Relaxed structures from a DFT study of TiBr4 adsorbed on Al-terminated γ-TiAl(110) precovered with 3.7 CH3CH(CH2)CH3 per nm²

They can include metastable forms and reference structures, such as a clean host or a free molecule. Learned potentials proposed many of the starting structures, and made any amorphous part.

A slab (Al48Br4C20H45Ti37), relaxed in rev-vdW-DF2 with the first 48 atoms held:
154
Lattice="12.1905 0 0 -4.0635 11.2331 0 0 0 30" pbc="T T F"
Al 0 1.404 6
Al 4.064 1.404 6
Al 8.127 1.404 6
Al 0 4.212 6
Al 4.064 4.212 6
Al 8.127 4.212 6
Al 0 7.021 6
Al 4.064 7.021 6
Al 8.127 7.021 6
Al 0 9.829 6
Al 4.064 9.829 6
Al 8.127 9.829 6
Ti 2.032 0 7.404
Ti 6.095 0 7.404
Ti 10.159 0 7.404
Ti 2.032 2.808 7.404
Ti 6.095 2.808 7.404
Ti 10.159 2.808 7.404
Ti -2.032 5.617 7.404
Ti 2.032 5.617 7.404
Ti 6.095 5.617 7.404
Ti -2.032 8.425 7.404
Ti 2.032 8.425 7.404
Ti 6.095 8.425 7.404
Al 0 1.404 8.808
Al 4.064 1.404 8.808
Al 8.127 1.404 8.808
Al 0 4.212 8.808
Al 4.064 4.212 8.808
Al 8.127 4.212 8.808
Al 0 7.021 8.808
Al 4.064 7.021 8.808
Al 8.127 7.021 8.808
Al 0 9.829 8.808
Al 4.064 9.829 8.808
Al 8.127 9.829 8.808
Ti 2.032 0 10.212
Ti 6.095 0 10.212
Ti 10.159 0 10.212
Ti 2.032 2.808 10.212
Ti 6.095 2.808 10.212
Ti 10.159 2.808 10.212
Ti -2.032 5.617 10.212
Ti 2.032 5.617 10.212
Ti 6.095 5.617 10.212
Ti -2.032 8.425 10.212
Ti 2.032 8.425 10.212
Ti 6.095 8.425 10.212
Al 0 1.41 11.59
Al -0.01 4.235 11.615
Al 4.059 4.22 11.588
Al 8.128 4.186 11.564
Al 4.07 7.016 11.62
Al 8.131 6.99 11.577
Al -0.013 7.054 11.62
Al 0.007 9.847 11.64
Al 8.125 9.855 11.577
Al 4.065 1.393 11.687
Al 8.11 1.361 11.689
Al 4.076 9.822 11.661
Ti 6.09 2.788 13.018
Ti 10.163 2.791 12.962
Ti 1.958 2.884 12.999
Ti 6.167 5.615 13.001
Ti 10.155 5.615 12.955
Ti -2.204 8.425 13.007
Ti 6.252 8.421 13.026
Ti -2.086 11.229 13.017
Ti 6.138 11.206 13.044
Ti 1.919 5.659 13.127
Ti 2.06 8.409 13.083
Ti 2.041 11.159 13.331
Al 8.176 4.202 14.215
Al 4.102 4.272 14.223
Al 0.008 1.413 14.296
Al 4.213 7.023 14.326
Al -0.224 9.737 14.317
Al -0.187 7.042 14.411
Al 4.301 9.772 14.48
Al 3.984 1.571 14.623
Al 8.258 1.42 14.703
Al 8.093 6.952 14.693
Al 0.001 4.177 14.754
Al 8.329 9.843 14.866
Ti 2.065 8.348 15.743
Br 1.224 10.714 16.176
H 9.327 5.579 16.411
H 2.81 2.811 16.516
H 7.082 2.83 16.49
Br 3.072 6.149 16.496
C 3.511 1.96 16.569
C 8.049 2.295 16.55
H 8.83 3.085 16.573
C 8.599 6.394 16.571
H 10.892 3.244 16.743
C -0.569 4.074 16.71
H 5.881 6.926 16.749
H 2.879 1.091 16.809
H -1.165 4.993 16.822
C 7.945 10.133 16.831
H 11.935 0.002 16.91
H 9.221 7.235 16.923
Br -0.05 7.526 16.937
H 6.901 9.775 16.893
Br 4.104 9.346 16.973
H 9.81 0.343 17.07
H 4.951 4.297 17.205
H -1.525 10.075 17.182
H 0.902 1.901 17.31
H 5.562 1.933 17.305
H 7.249 4.944 17.387
H 1.353 4.455 17.644
C 4.564 2.205 17.682
C 7.601 5.959 17.652
C 6.381 6.865 17.728
H 7.388 0.702 17.851
C 8.148 1.503 17.864
C 0.405 3.95 17.898
C 9.526 0.88 17.982
H 6.663 7.886 18.015
H 8.816 8.537 17.993
H 10.268 1.674 18.137
C 4.616 3.683 18.055
C -3.469 9.629 18.058
C -2.069 10.216 18.129
C 0.707 2.489 18.218
H 1.94 0.059 18.338
H 3.621 4.039 18.367
H 5.644 6.503 18.462
H 4.324 0.288 18.735
H -0.144 2.03 18.74
H 9.596 0.182 18.83
C 4.342 1.366 18.948
H 1.582 2.396 18.876
H 5.308 3.876 18.888
H -1.474 9.751 18.932
H 9.191 5.254 18.981
H -0.351 5.684 19.023
C 8.287 5.876 19.022
C 7.911 2.372 19.102
H 6.958 2.911 19.064
H 8.714 3.118 19.198
C -0.138 4.617 19.171
H 3.392 1.623 19.441
H 8.59 6.88 19.362
H 6.966 9.512 19.38
C 7.982 9.935 19.369
H -1.07 4.123 19.491
H 7.897 11.022 19.523
H 5.151 1.551 19.671
H 7.612 5.455 19.785
H 7.919 1.753 20.015
H 0.587 4.525 19.997
H 8.531 9.517 20.23

A slab (Al48Br4C20H45Ti37), relaxed in rev-vdW-DF2 with the first 48 atoms held:
154
Lattice="12.1905 0 0 -4.0635 11.2331 0 0 0 30" pbc="T T F"
Al 0 1.404 6
Al 4.064 1.404 6
Al 8.127 1.404 6
Al 0 4.212 6
Al 4.064 4.212 6
Al 8.127 4.212 6
Al 0 7.021 6
Al 4.064 7.021 6
Al 8.127 7.021 6
Al 0 9.829 6
Al 4.064 9.829 6
Al 8.127 9.829 6
Ti 2.032 0 7.404
Ti 6.095 0 7.404
Ti 10.159 0 7.404
Ti 2.032 2.808 7.404
Ti 6.095 2.808 7.404
Ti 10.159 2.808 7.404
Ti -2.032 5.617 7.404
Ti 2.032 5.617 7.404
Ti 6.095 5.617 7.404
Ti -2.032 8.425 7.404
Ti 2.032 8.425 7.404
Ti 6.095 8.425 7.404
Al 0 1.404 8.808
Al 4.064 1.404 8.808
Al 8.127 1.404 8.808
Al 0 4.212 8.808
Al 4.064 4.212 8.808
Al 8.127 4.212 8.808
Al 0 7.021 8.808
Al 4.064 7.021 8.808
Al 8.127 7.021 8.808
Al 0 9.829 8.808
Al 4.064 9.829 8.808
Al 8.127 9.829 8.808
Ti 2.032 0 10.212
Ti 6.095 0 10.212
Ti 10.159 0 10.212
Ti 2.032 2.808 10.212
Ti 6.095 2.808 10.212
Ti 10.159 2.808 10.212
Ti -2.032 5.617 10.212
Ti 2.032 5.617 10.212
Ti 6.095 5.617 10.212
Ti -2.032 8.425 10.212
Ti 2.032 8.425 10.212
Ti 6.095 8.425 10.212
Al -0.003 1.412 11.585
Al 8.111 1.391 11.63
Al -0.013 4.215 11.632
Al 4.057 4.219 11.587
Al 8.131 4.198 11.587
Al -0.004 7.044 11.622
Al 4.063 7.016 11.613
Al 8.152 7.006 11.609
Al 0.007 9.827 11.639
Al 4.063 9.801 11.624
Al 8.129 9.866 11.61
Al 4.054 1.405 11.665
Ti 10.114 0.012 13.002
Ti 1.979 2.844 13.017
Ti 6.082 2.794 13.019
Ti 10.112 2.793 13.002
Ti -2.017 5.612 12.985
Ti 6.165 5.606 13.005
Ti 6.241 8.423 13.002
Ti -2.112 8.469 13.024
Ti -2.045 11.221 13.043
Ti 1.947 5.629 13.085
Ti 2.037 8.407 13.147
Ti 2.051 11.206 13.08
Al 4.094 4.227 14.236
Al 0.003 1.411 14.256
Al 8.152 4.196 14.277
Al 4.216 7.021 14.306
Al -0.147 7.04 14.423
Al -0.062 9.814 14.431
Al 4.212 9.778 14.409
Al 4.305 1.485 14.746
Al 8.023 6.998 14.693
Al 8.043 9.899 14.719
Al 8.287 1.427 14.783
Al 0.057 4.152 14.781
Ti 2.075 8.251 15.873
H 9.628 5.967 16.308
H 2.818 2.731 16.443
H 10.873 2.835 16.423
H 6.801 0.636 16.549
Br 3.388 6.163 16.54
C 8.767 6.623 16.536
C 3.451 1.834 16.574
H 6.908 2.382 16.646
C 7.706 10.625 16.61
H 6.624 10.849 16.582
H 0.092 0.37 16.724
H 2.741 0.993 16.681
C 7.521 1.462 16.662
C -0.596 3.642 16.665
Br 0.748 10.174 16.826
Br 0.064 6.996 16.902
H 9.228 7.558 16.89
Br 4.188 9.392 16.869
H -1.218 4.486 17.014
H 6.047 6.796 16.953
H 5.272 3.837 17.145
H -2.064 9.49 17.164
H 7.758 4.912 17.305
H 1.052 2.44 17.366
H 7.769 8.706 17.533
C 7.938 5.952 17.64
H 5.229 1.387 17.725
C 4.321 1.991 17.841
C 0.325 3.149 17.799
H 1.732 4.823 17.801
C 8.053 9.728 17.808
H 9.192 0.792 17.884
H 9.209 3.306 17.892
C 6.561 6.565 17.897
C 8.246 1.347 18.019
C 4.774 3.432 18.043
C -2.636 9.763 18.065
H 3.92 4.081 18.283
H -2.336 10.783 18.35
H 11.091 1.622 18.475
C 1.097 4.265 18.494
H 5.926 5.872 18.468
H 6.621 7.495 18.48
C 8.562 2.731 18.566
H 7.624 3.288 18.7
H 9.715 5.421 18.82
H 2.965 10.883 18.758
C -0.44 2.394 18.89
H 5.488 3.504 18.879
C 8.739 5.913 18.949
H -2.333 9.082 18.876
H 6.198 10.086 18.929
H 0.398 4.978 18.96
H 3.489 0.389 19.08
C 7.431 0.612 19.099
C 3.623 1.479 19.109
C 7.286 10.059 19.096
H 2.633 1.94 19.239
H 1.733 3.861 19.296
H 8.926 6.941 19.297
H 6.584 1.231 19.433
H 9.053 2.673 19.548
H -1.051 3.091 19.481
H 7.592 11.028 19.511
H 0.269 1.909 19.582
H 8.191 5.384 19.745
H 7.487 9.292 19.863
H 8.064 0.421 19.982
H 4.223 1.715 20.003

A slab (Al48Br4C20H45Ti37), relaxed in rev-vdW-DF2 with the first 48 atoms held:
154
Lattice="12.1905 0 0 -4.0635 11.2331 0 0 0 30" pbc="T T F"
Al 0 1.404 6
Al 4.064 1.404 6
Al 8.127 1.404 6
Al 0 4.212 6
Al 4.064 4.212 6
Al 8.127 4.212 6
Al 0 7.021 6
Al 4.064 7.021 6
Al 8.127 7.021 6
Al 0 9.829 6
Al 4.064 9.829 6
Al 8.127 9.829 6
Ti 2.032 0 7.404
Ti 6.095 0 7.404
Ti 10.159 0 7.404
Ti 2.032 2.808 7.404
Ti 6.095 2.808 7.404
Ti 10.159 2.808 7.404
Ti -2.032 5.617 7.404
Ti 2.032 5.617 7.404
Ti 6.095 5.617 7.404
Ti -2.032 8.425 7.404
Ti 2.032 8.425 7.404
Ti 6.095 8.425 7.404
Al 0 1.404 8.808
Al 4.064 1.404 8.808
Al 8.127 1.404 8.808
Al 0 4.212 8.808
Al 4.064 4.212 8.808
Al 8.127 4.212 8.808
Al 0 7.021 8.808
Al 4.064 7.021 8.808
Al 8.127 7.021 8.808
Al 0 9.829 8.808
Al 4.064 9.829 8.808
Al 8.127 9.829 8.808
Ti 2.032 0 10.212
Ti 6.095 0 10.212
Ti 10.159 0 10.212
Ti 2.032 2.808 10.212
Ti 6.095 2.808 10.212
Ti 10.159 2.808 10.212
Ti -2.032 5.617 10.212
Ti 2.032 5.617 10.212
Ti 6.095 5.617 10.212
Ti -2.032 8.425 10.212
Ti 2.032 8.425 10.212
Ti 6.095 8.425 10.212
Al 0 1.432 11.617
Al 8.109 1.362 11.616
Al 8.118 4.195 11.566
Al -0.023 7.025 11.634
Al 4.086 7.032 11.625
Al 8.144 7.019 11.577
Al -0.016 9.827 11.639
Al 4.067 9.805 11.623
Al 8.137 9.884 11.596
Al 4.058 1.399 11.665
Al 0.003 4.22 11.674
Al 4.068 4.223 11.652
Ti 6.125 2.737 13.032
Ti 2.041 2.839 13.041
Ti 10.075 2.768 12.975
Ti 10.119 5.616 12.976
Ti 2.033 5.682 13.045
Ti 6.184 5.672 13.009
Ti -2.17 8.477 13.031
Ti 6.259 8.455 12.999
Ti 6.075 11.228 13.013
Ti 1.988 0.034 13.081
Ti 2.016 8.375 13.097
Ti 2.046 11.173 13.09
Al 8.121 4.177 14.24
Al -0.079 1.453 14.308
Al 4.176 9.784 14.308
Al 4.443 4.248 14.379
Al -0.231 7.021 14.428
Al 4.293 7.064 14.403
Al -0.088 9.812 14.357
Al 8.038 6.978 14.717
Al 8.071 1.353 14.763
Al 8.226 9.891 14.794
Al 4.477 1.468 14.903
Al -1.079 4.057 15.094
Br 2.017 4.294 15.234
Ti 2.017 8.26 15.745
H 8.831 5.33 16.466
H 2.74 2.233 16.599
C 8.516 6.386 16.602
C 7.962 1.66 16.758
C 3.726 1.779 16.774
H 8.05 2.761 16.842
H 6.054 5.242 16.828
H 9.467 6.917 16.793
H 6.811 9.361 16.811
C 7.74 9.96 16.757
H -1.691 10.121 16.844
Br 1.335 10.249 16.886
H 7.414 11.004 16.924
H 6.915 1.44 17.034
Br 0.227 6.954 16.956
Br 3.942 7.22 16.974
H 4.625 10.215 17.014
H 3.491 0.778 17.149
H 0.559 1.814 17.101
C -1.154 3.996 17.097
H 10.226 3.259 17.254
H 9.944 1.133 17.4
H -1.593 4.972 17.352
H 5.405 3.015 17.457
H 0.899 4.234 17.736
H 3.364 4.462 17.677
C 8.911 1.018 17.779
C 6.606 5.262 17.781
C 7.605 6.409 17.838
H 8.896 8.465 17.757
C -2.155 10.235 17.838
C 4.486 2.574 17.877
H 7.136 4.301 17.882
H 7.04 7.358 17.87
C 8.689 9.532 17.886
H 1.803 0.075 18.038
C 4.597 10.76 17.972
C 0.31 2.206 18.104
C -0.004 3.695 18.068
C 3.637 3.72 18.44
H 3.611 10.583 18.429
H -0.555 1.639 18.479
H 5.877 5.328 18.6
H -1.456 9.818 18.583
H 5.358 10.313 18.626
H 5.585 0.881 18.769
H 1.16 1.983 18.765
H 2.709 3.325 18.879
C 4.896 1.685 19.058
C 8.819 1.721 19.141
H 9.001 2.802 19.056
C 8.416 6.274 19.137
H 4.175 4.252 19.24
H 8.919 5.294 19.165
H 9.192 7.047 19.231
C 8.047 9.714 19.268
H 7.123 9.126 19.368
H 7.796 10.773 19.444
H 4.006 1.215 19.51
C -0.315 4.2 19.485
H -0.514 5.282 19.488
H 7.815 1.585 19.571
H 5.395 2.285 19.836
H 9.55 1.306 19.857
H -1.199 3.691 19.9
H 7.761 6.34 20.021
H 8.735 9.397 20.069
H 0.532 4.009 20.163

A slab (Al48Br4C20H45Ti37, net moment 0.2 μB), relaxed in rev-vdW-DF2 with the first 48 atoms held:
154
Lattice="12.1905 0 0 -4.0635 11.2331 0 0 0 30" pbc="T T F"
Al 0 1.404 6
Al 4.064 1.404 6
Al 8.127 1.404 6
Al 0 4.212 6
Al 4.064 4.212 6
Al 8.127 4.212 6
Al 0 7.021 6
Al 4.064 7.021 6
Al 8.127 7.021 6
Al 0 9.829 6
Al 4.064 9.829 6
Al 8.127 9.829 6
Ti 2.032 0 7.404
Ti 6.095 0 7.404
Ti 10.159 0 7.404
Ti 2.032 2.808 7.404
Ti 6.095 2.808 7.404
Ti 10.159 2.808 7.404
Ti -2.032 5.617 7.404
Ti 2.032 5.617 7.404
Ti 6.095 5.617 7.404
Ti -2.032 8.425 7.404
Ti 2.032 8.425 7.404
Ti 6.095 8.425 7.404
Al 0 1.404 8.808
Al 4.064 1.404 8.808
Al 8.127 1.404 8.808
Al 0 4.212 8.808
Al 4.064 4.212 8.808
Al 8.127 4.212 8.808
Al 0 7.021 8.808
Al 4.064 7.021 8.808
Al 8.127 7.021 8.808
Al 0 9.829 8.808
Al 4.064 9.829 8.808
Al 8.127 9.829 8.808
Ti 2.032 0 10.212
Ti 6.095 0 10.212
Ti 10.159 0 10.212
Ti 2.032 2.808 10.212
Ti 6.095 2.808 10.212
Ti 10.159 2.808 10.212
Ti -2.032 5.617 10.212
Ti 2.032 5.617 10.212
Ti 6.095 5.617 10.212
Ti -2.032 8.425 10.212
Ti 2.032 8.425 10.212
Ti 6.095 8.425 10.212
Al 8.119 1.368 11.62
Al 0 4.229 11.618
Al 4.066 4.242 11.627
Al 8.122 4.178 11.618
Al -0.001 7.017 11.624
Al 8.138 7.025 11.591
Al -0.004 9.822 11.626
Al 4.053 9.811 11.647
Al 8.144 9.848 11.598
Al 0.014 1.435 11.652
Al 4.061 1.408 11.652
Al 4.05 7.024 11.699
Ti 2.022 0.035 13.026
Ti 10.211 0.002 13.025
Ti 6.098 2.771 13.004
Ti 10.112 2.798 13.017
Ti 6.173 5.599 12.974
Ti 10.091 5.573 13.031
Ti -2.055 8.434 13.004
Ti 6.147 8.454 12.986
Ti 2.049 2.898 13.069
Ti 1.995 11.168 13.084
Ti 1.982 5.651 13.165
Ti 1.96 8.412 13.173
Al 8.139 1.342 14.33
Al -0.102 4.194 14.292
Al 4.204 4.287 14.303
Al 8.141 7.036 14.331
Al -0.125 9.848 14.332
Al 4.172 9.813 14.337
Al 8.163 9.826 14.312
Al -0.22 7.006 14.37
Al 8.126 4.185 14.689
Al 0.286 1.417 14.757
Al 3.944 1.425 14.76
H 2.433 6.118 15.146
Al 5.239 6.99 15.091
C 1.721 7.004 15.155
H 2.382 7.924 15.194
H -0.13 6.824 16.42
H 2.169 11.213 16.502
H 10.475 4.604 16.604
C 0.99 6.935 16.561
C -0.19 1.548 16.705
C 4.093 1.819 16.743
H 11.002 2.021 16.707
C 7.729 4.182 16.673
H 4.7 2.744 16.83
H 6.806 3.579 16.772
H 1.232 4.77 16.769
H 0.819 9.099 16.775
H -2.335 10.799 16.84
H 7.438 5.215 16.941
H 3.063 2.116 17.025
C 4.883 7.094 17.048
H 7.332 10.724 16.978
H 3.795 7.237 17.149
H 7.622 7.76 17.084
H 0.494 2.278 17.184
H 5.545 9.15 17.276
H 9.096 2.664 17.365
C 1.383 5.69 17.358
C 1.147 8.224 17.36
C 11.967 0.262 17.543
C 6.096 0.44 17.494
H 6.724 1.347 17.526
H 5.097 6.107 17.503
C 10.037 4.581 17.616
H 2.444 5.73 17.647
H 2.198 8.392 17.636
C 8.795 3.691 17.66
H -0.03 11.095 17.654
C 4.629 0.791 17.753
C 5.608 8.198 17.844
C -2.875 10.966 17.788
H 9.771 5.619 17.885
C 7.084 7.861 18.045
H -1.382 4.234 18.32
H 0.779 5.614 18.273
H 0.548 8.185 18.281
H -2.877 10.019 18.348
H 2.418 10.974 18.254
H 1.764 0.466 18.374
H 7.19 6.907 18.588
H 7.597 8.637 18.629
H 10.19 0.788 18.71
C 11.239 0.493 18.873
C 8.252 3.62 19.093
H 3.887 8.739 19.087
C 4.459 1.3 19.191
H 7.367 2.969 19.157
C 4.935 8.423 19.204
H 5.052 2.217 19.343
H -0.459 1.302 19.439
H 3.41 1.546 19.413
H 7.957 4.624 19.442
H 7.184 10.824 19.505
H 9.012 3.233 19.791
H 4.939 7.491 19.794
H 5.455 9.198 19.788
H 4.798 0.551 19.926
Br -1.821 7.59 20.163
Br -0.052 4.311 21.091
Br 1.804 7.642 21.323
Ti -0.269 6.589 21.623
Br -0.99 6.831 23.83
